Calculated properties

[r2SCAN] tetragonal Sr2CaSn9 (space group No. 123): plasma energy = 4.52 eV, square root of the mean-square Fermi velocity = 9.26 ×10⁵ m/s, product of electrical resistivity ρ and carrier mean free path λ = 24.0 ×10⁻¹⁶ Ω m², min. plasma freq. = 4.50 eV, largest principal plasma frequency = 4.53 eV, product of resistivity and electron mean free path along the most favourable axis = 23.9 ×10⁻¹⁶ Ω m²
[r2SCAN] orthorhombic ZrTa2Si (space group No. 63): plasma energy = 3.15 eV, square root of the mean-square Fermi velocity = 3.49 ×10⁵ m/s, product of electrical resistivity ρ and carrier mean free path λ = 19.2 ×10⁻¹⁶ Ω m², min. plasma freq. = 2.79 eV, largest principal plasma frequency = 3.44 eV, product of resistivity and electron mean free path along the most favourable axis = 16.8 ×10⁻¹⁶ Ω m²
[r2SCAN+rVV10] Cs3InPu2Br9 (space group C2/m): DOS at the Fermi level (SOC included) = 0.51 per eV per atom
[r2SCAN] CoGa2Al (space group Cmcm): E_form = -0.18 eV atom⁻¹
[r2SCAN] orthorhombic Sc6Ag5Sn (space group No. 71): 44 component of the elastic stiffness tensor in Voigt notation = 50.4 GPa, 55 component of the elastic stiffness tensor in Voigt notation = 13.0 GPa, 66 component of the elastic stiffness tensor in Voigt notation = 52.9 GPa
[r2SCAN+U+rVV10] monoclinic RbFe2I8 (space group No. 12): Fe-site μ_spin magnitude (incl. SOC) = 3.75 μB
[r2SCAN] hexagonal Sc4GeN2S (space group No. 187): volume-normalised absorption cross-section of a small spherical particle in water over 400–700 nm = 23 μm²/μm³, volume-normalised absorption cross-section of a small spherical particle in water over 700–1350 nm = 5.5 μm²/μm³
[r2SCAN] hexagonal LaNi3Zn2 (space group No. 191): 11 component of the elastic stiffness tensor in Voigt notation = 186 GPa, 12 component of the elastic stiffness tensor in Voigt notation = 84.8 GPa, 13 component of the elastic stiffness tensor in Voigt notation = 83.5 GPa, 33 component of the elastic stiffness tensor in Voigt notation = 212 GPa, 44 component of the elastic stiffness tensor in Voigt notation = 43.6 GPa
[r2SCAN+rVV10] tetragonal Ba4BiP (space group No. 123): plasma energy = 2.24 eV, square root of the mean-square Fermi velocity = 4.17 ×10⁵ m/s, product of electrical resistivity ρ and carrier mean free path λ = 42.3 ×10⁻¹⁶ Ω m², min. plasma freq. = 2.18 eV, largest principal plasma frequency = 2.34 eV, product of resistivity and electron mean free path along the most favourable axis = 40.8 ×10⁻¹⁶ Ω m²
[r2SCAN] NbRuPd2 (space group P4/mmm): unscreened free-electron (Drude) plasma energy = 4.69 eV, lowest principal unscreened plasma frequency = 4.08 eV, lowest plasmon energy = 9.12 eV, plasmonic FOM (−Re ε/Im ε) at 633 nm = 0.08, solar absorptivity of the opaque material = 34 %, daylight transmittance of a 10 nm film = 10 %
[r2SCAN+U] monoclinic KLiPuCl5 (space group No. 15): magnetization M = 0.62 μB per atom
[r2SCAN] Sc7Co2Te2 (space group Imm2): magnetization M = 0.00 μB per atom
[r2SCAN shifted to the HSE06 gap] orthorhombic CuOsF7 (space group No. 74): refractive index n (λ → ∞) = 1.62, clamped-ion dielectric permittivity ε(∞) = 2.61, refractive index at a wavelength of 589 nm = 1.66, double refraction at long wavelengths = 0.009, birefringence at 589 nm = 0.023, νd = 18
[r2SCAN+rVV10] monoclinic YIn2GeTe4 (space group No. 10): cell volume per atom = 30.4 Å³/atom
[r2SCAN] La2Pt2GeAs (space group P-6m2): width of the hyperbolic region = 0.00 eV, average interband ε₂ between 800 and 2500 nm = 29
[r2SCAN+rVV10 shifted to the HSE06 gap] Nb3Br8 (space group R-3m): refractive index n (λ → ∞) = 2.79, clamped-ion dielectric permittivity ε(∞) = 7.78, refractive index at a wavelength of 589 nm = 2.27, double refraction at long wavelengths = 0.159, birefringence at 589 nm = 0.331, direct optical absorption onset E_onset at 1 μm⁻¹ = 1.26 eV
[r2SCAN+rVV10] monoclinic Rb2NaTlCl4 (space group No. 10): shortest Na–Cl bond length = 2.92 Å, shortest Tl–Cl bond length = 3.13 Å, shortest Rb–Cl bond length = 3.16 Å
[r2SCAN] tetragonal TiPd5Al (space group No. 123): average interband ε₂ between 800 and 2500 nm = 15
[HSE06] tetragonal Li2SrCeF8 (space group No. 82): theoretical minimum direct energy gap = 4.80 eV, theoretical band-gap energy (incl. SOC) = 4.64 eV, theoretical Eg^dir (with SOC) = 4.64 eV
[r2SCAN+rVV10 shifted to the HSE06 gap] triclinic C17H13F3O2S (space group No. 2): n (λ = 589 nm, E at 47° to a) = 1.66, index of refraction at 32° to the b-axis for a wavelength of 589 nm = 1.87, refractive index (589 nm, 36° from c) = 1.97
[r2SCAN+rVV10] monoclinic Ba4GeSI2 (space group No. 10): germanium electric field gradient (Vzz) = 3.09 ×10²¹ V/m², EFG asymmetry parameter η at the Ge site = 0.26, magnitude of e²qQ/h at the Ge site = 14.6 MHz, highest zero-field quadrupole resonance frequency of the Ge nuclei = 2.42 MHz, sulfur electric field gradient (Vzz) = -1.47 ×10²¹ V/m², EFG asymmetry parameter η at the S site = 0.34
[r2SCAN+rVV10] monoclinic InGa2As3 (space group No. 9): effective mass of electrons at an angle of 33° to the normal of the ab plane = 0.045 m_0, electron effective mass along a direction 33° from [100] = 0.046 m_0, electron effective mass along [010] = 0.046 m_0
[r2SCAN] hexagonal TbRh3B2 (space group No. 191): 11 component of the elastic stiffness tensor in Voigt notation = 404 GPa, 12 component of the elastic stiffness tensor in Voigt notation = 116 GPa, 13 component of the elastic stiffness tensor in Voigt notation = 171 GPa, 33 component of the elastic stiffness tensor in Voigt notation = 317 GPa, 44 component of the elastic stiffness tensor in Voigt notation = 108 GPa
[r2SCAN] trigonal LaCu2P2 (space group No. 164): DOS at the Fermi level = 0.58 per eV per atom